Simulation summary

InMe3 adsorbed on bare cubic TaN(100), distorted (coverage 0.65 per nm², intact) was studied in rev-vdW-DF2 (remark: the thin slab distorts; the surface is metastable, as it has a lower form; at best metastable, as a reacted form is lower in r2SCAN+rVV10), where its shortest bond from adsorbate In to surface N equals 2.30 Å.